DFT results

With r2SCAN on HSE06 geometries, we obtain for the O-H pair (O_i–H_i) in Si (silicon) (charge 0, spin 1/2, about Cs symmetry, nucleus: Si with 4 Si at 2.35 to 2.36 Å, 5.68 Å from the atom with the most spin, mean of 2 alike) (remark: this charge is never the stable one; probably depends on the cell's size) a ∫(ρ↑ − ρ↓) dV over the atom's Voronoi cell of 0.018 electrons.
Calculations on a Mo atom occupying a Hf lattice site (MoHf) in baddeleyite-type hafnium oxide (charge -2, spin 1, about C1 symmetry, nucleus: Hf with 7 O at 1.99 to 2.28 Å, 3.93 Å from the atom with the most spin) with HSE06 hybrid DFT (remark: this charge is never the stable one) yield a ∫(ρ↑ − ρ↓) dV over the atom's Voronoi cell of 0.007 electrons and a d-projected spin magnetization within the atom's PAW sphere of 0.007 electrons.
Calculations on Ge on N's site in beta-Si3N4 in P63/m (charge 0, spin 1/2, on the N site with 3 Si at a mean 1.73 Å, about C3h symmetry, nucleus: Si with 3 N at 1.71 to 1.73 Å and 1 Ge at 2.14 Å, 2.14 Å from the atom with the most spin, mean of 3 alike) with DD-PBE0 on HSE06 geometries (remark: this charge is never the stable one) yield a ∫(ρ↑ − ρ↓) dV over the atom's Voronoi cell of 0.030 electrons.
With HSE06 hybrid DFT, we obtain for a P atom occupying a Si lattice site (PSi) in sinoite (disilicon dinitride oxide) (charge 0, spin 1/2, about C1 symmetry, nucleus: P with 1 O at 1.69 Å and 3 N at 1.70 to 1.81 Å, part of the defect and with the most spin) (remark: this charge is never the stable one) a ∫(ρ↑ − ρ↓) dV over the atom's Voronoi cell of 0.462 electrons, an integrated s spin density inside the atomic PAW sphere of 0.140 electrons, a local p-channel spin population (PAW-sphere projection) of 0.153 electrons and a d-projected spin magnetization within the atom's PAW sphere of 0.038 electrons.
Calculations on Zr on Si's site next to interstitial H in α-quartz SiO2 in P3221 (charge 0, spin 1/2, about C1 symmetry, nucleus: Si with 4 O at 1.61 to 1.67 Å, 3.14 Å from the atom with the most spin) with r2SCAN on HSE06 geometries (remark: this charge is never the stable one) yield a ∫(ρ↑ − ρ↓) dV over the atom's Voronoi cell of 0.081 electrons.
With PBEsol on HSE06 geometries, we obtain for a Hf vacancy defect (VHf) in hafnon (hafnium silicate) (charge -3, spin 1/2, about Cs symmetry, nucleus: Hf with 8 O at 2.11 to 2.26 Å, 4.56 Å from the atom with the most spin) (remark: this charge is never the stable one) a ∫(ρ↑ − ρ↓) dV over the atom's Voronoi cell of -0.001 electrons.
Calculations on a Fe atom occupying a Si lattice site (FeSi) in 4H-silicon carbide (4H polytype, charge -2, spin 2, on the hexagonal site of Si, about Cs symmetry, nucleus: C with 3 Si at 1.81 to 1.82 Å and 1 Fe at 2.05 Å, 2.05 Å from the atom with the most spin) with r2SCAN on HSE06 geometries (remark: sensitive to the k-mesh) yield a ∫(ρ↑ − ρ↓) dV over the atom's Voronoi cell of 0.061 electrons.
Calculations on a N atom occupying an O lattice site (NO) in tetragonal ZrSiO4 (zirconium silicate) in I4_1/amd (charge 0, spin 1/2, about Cs symmetry, nucleus: Si with 3 O at 1.62 Å and 1 N at 1.71 Å, 1.71 Å from the atom with the most spin) with PBEsol on HSE06 geometries yield a ∫(ρ↑ − ρ↓) dV over the atom's Voronoi cell of 0.013 electrons.
Calculations on the vacancy-B pair (VSi–BGe) in zinc-blende SiGe (an ordered alloy, charge 0, spin 1/2, about Cs symmetry, nucleus: Si with 4 Ge at 2.40 to 2.41 Å, 2.4 Å from the atom with the most spin, mean of 2 alike) with DD-PBE0 on HSE06 geometries yield a ∫(ρ↑ − ρ↓) dV over the atom's Voronoi cell of 0.043 electrons.
Calculations on a Cu interstitial (Cu_i) in α-alumina in R-3c (charge 0, spin 1/2, about C1 symmetry, nucleus: O with 3 Al at 1.80 to 1.89 Å and 1 Cu at 2.03 Å, 2.45 Å from the atom with the most spin) with r2SCAN on HSE06 geometries (remark: this charge is never the stable one) yield a ∫(ρ↑ − ρ↓) dV over the atom's Voronoi cell of 0.125 electrons.
Calculations on a Co atom occupying a Ga lattice site (CoGa) in β-gallium oxide in C2/m (charge -1, spin 3/2, on the Ga site with 6 O at a mean 2.00 Å, about Cs symmetry, nucleus: O with 2 Ga at 1.80 to 1.89 Å and 1 Co at 2.05 Å, 2.05 Å from the atom with the most spin, mean of 2 alike) with r2SCAN on HSE06 geometries yield a ∫(ρ↑ − ρ↓) dV over the atom's Voronoi cell of 0.052 electrons.